rhombohedral lanthanum aluminate ((0001) in-plane biaxial strain of +1.6%) was studied in DFT-PBE, where its strain component in the direction normal to (0001) equals -0.685 %.
Within DFT-PBEsol, TiSiC2 in P3m1 (-1.5% biaxial strain in the (0001) plane) is found to have a strain component in the direction normal to (0001) of 0.901 %.
Within DFT-PBEsol, Zn<sub>2</sub>MgO<sub>3</sub> in P3m1, #156 ((0001) in-plane biaxial strain of +1.2%) is found to have a strain component in the direction normal to (0001) of -1.344 %.
21R-silicon carbide ((0001) in-plane biaxial strain of -1.6%) was studied in DFT-PBEsol, where its strain component in the direction normal to (0001) equals 0.350 %.
GeSi3 in R3m (-1.5% biaxial strain in the (0001) plane) was studied in DFT-PBE, where its strain component in the direction normal to (0001) equals 0.615 %.
Within DFT-r2SCAN, Al<sub>2</sub>TaTi<sub>5</sub>C<sub>4</sub> in P3m1, #156 ((0001) in-plane biaxial strain of +2.4%) is found to have a strain component in the direction normal to (0001) of -1.209 %.
Bi<sub>5</sub>SbSe<sub>2</sub>Te<sub>7</sub> in P3m1, #156 ((0001) in-plane biaxial strain of +0.5%) was studied in r²SCAN+D3(BJ), where its strain component in the direction normal to (0001) equals -0.565 %.
Zn<sub>3</sub>MgO<sub>4</sub> in P3m1, #156 ((0001) in-plane biaxial strain of +2.4%) was studied in DFT-PBEsol, where its strain component in the direction normal to (0001) equals -2.775 %.
KBBF (Be<sub>2</sub>KBO<sub>3</sub>F<sub>2</sub>) ((0001) in-plane biaxial strain of -2.25%) was studied in DFT-PBE, where its strain component in the direction normal to (0001) equals 2.450 %.
Within DFT-PBEsol, NbTaLi<sub>2</sub>O<sub>6</sub> in R3, #146 ((0001) in-plane biaxial strain of +1.6%) is found to have a strain component in the direction normal to (0001) of -0.915 %.
In<sub>2</sub>SSe<sub>2</sub> in P-3m1, #164 ((0001) in-plane biaxial strain of +2%) was studied in r²SCAN+D3(BJ), where its strain component in the direction normal to (0001) equals -1.541 %.
Within DFT-PBE, Ge<sub>3</sub>Si in P3m1, #156 ((0001) in-plane biaxial strain of -1.5%) is found to have a strain component in the direction normal to (0001) of 0.456 %.
FeInO<sub>3</sub> in P6<sub>3</sub>/mmc, #194 ((0001) in-plane biaxial strain of -1%) was studied in DFT-PBEsol, where its strain component in the direction normal to (0001) equals 0.900 %.
ScN in P63/mmc (+0.75% biaxial strain in the (0001) plane) was studied in DFT (LDA), where its strain component in the direction normal to (0001) equals -0.333 %.
Within DFT-r2SCAN, AgPtRu<sub>2</sub> in P3m1, #156 ((0001) in-plane biaxial strain of -3%) is found to have a strain component in the direction normal to (0001) of 2.413 %.
klockmannite copper(II) selenide ((0001) in-plane biaxial strain of -0.75%) was studied in DFT-r2SCAN, where its strain component in the direction normal to (0001) equals 0.335 %.
SiNb<sub>2</sub>N<sub>3</sub> in P-3m1, #164 ((0001) in-plane biaxial strain of -2.4%) was studied in DFT-PBE, where its strain component in the direction normal to (0001) equals 1.180 %.
Within rev-vdW-DF2, Sc<sub>2</sub>Ge<sub>2</sub>Te<sub>5</sub> in P-3m1, #164 ((0001) in-plane biaxial strain of -0.8%) is found to have a strain component in the direction normal to (0001) of 0.552 %.
thallium monoselenide in P6<sub>3</sub>/mmc, #194 ((0001) in-plane biaxial strain of +1%) was studied in DFT-r2SCAN, where its strain component in the direction normal to (0001) equals -0.899 %.
Within DFT-r2SCAN, RuPt in R-3m (+0.5% biaxial strain in the (0001) plane) is found to have a strain component in the direction normal to (0001) of -0.318 %.
WSiC<sub>2</sub> in P3m1, #156 ((0001) in-plane biaxial strain of +0.75%) was studied in DFT-PBEsol, where its strain component in the direction normal to (0001) equals -0.366 %.
MoWTe<sub>4</sub> in P-3m1, #164 ((0001) in-plane biaxial strain of +2%) was studied in rev-vdW-DF2, where its strain component in the direction normal to (0001) equals -1.014 %.
Ga8Se7S in P3m1 (+0.5% biaxial strain in the (0001) plane) was studied in PBE+D3(BJ), where its strain component in the direction normal to (0001) equals -0.317 %.
AlFeLa<sub>2</sub>O<sub>6</sub> in R-3, #148 ((0001) in-plane biaxial strain of -0.8%) was studied in DFT-PBEsol, where its strain component in the direction normal to (0001) equals 0.609 %.